First-principles data

[r²SCAN] barium disilicide (space group R3m): net magnetization = 0.00 μB/atom
[BEEF-vdW against the same mixture] Ga3 Li1 Mg2 (space group Cmmm), compare: mixture: reaction energy for formation from competing phases with the BEEF-vdW functional = 0.0 meV atom⁻¹
[PBEsol, from the optical spectrum] Ba1 Pb2 Pd2 (space group P4/nmm), wavelength: 532, thickness: 10: ħω_p (Drude) = 4.25 eV
[r2SCAN+rVV10 fit to orders] Fe1 Rb1 Se2 (space group C2/c), transition: Néel: Curie-Weiss temperature from energy mapping = -1909 K, spin-wave bandwidth (total-energy mapping method) = 531 meV, spin-wave velocity (total-energy mapping) = 194.2 km/s
[r2SCAN+rVV10] Lu7 Ni2 Te2 (space group Imm2): current spin polarization P (majority minus minority) = 0.0 %, √⟨v_F²⟩ = 2.41 10⁵ m/s, lowest Drude plasma frequency in any crystal direction = 0.86 eV, resistivity × mean free path (ρλ) = 28.4 10⁻¹⁶ Ω m², ρ_0λ along the optimal transport axis = 11.9 10⁻¹⁶ Ω m², highest ρλ among the transport axes = 143.7 10⁻¹⁶ Ω m²
[r2SCAN+rVV10] Cd1 Cs2 Ge4 (space group Imm2): static dielectric constant κ = 10.1
[r2SCAN+rVV10] Cl6 Cr1 Cs2 Na1 (space group Fm-3m): E_form = -2.08 eV per atom
[GGA-PBEsol] ThB4 (space group P4/mbm): mean linear thermal expansion coefficient at room temperature (full QHA, PBEsol) = 5.1 ppm/K, fraction of the positive thermal expansion canceled by negative-Grüneisen modes at room temperature (PBEsol) = 0.0 %